Computed values

r²SCAN run on Mg at the Σ7 (111) twist grain boundary in fcc Cu, substituting for Cu, 0.86 solute atoms per nm² (remark: the solute changed the boundary's structure) finished: shortest Mg–Cu interatomic distance = 2.40 Å, Bader-analysis charge state of the magnesium solute (negative = electrons gained) = 1.59 e, expansion normal to the boundary relative to the clean boundary = 0.03 Å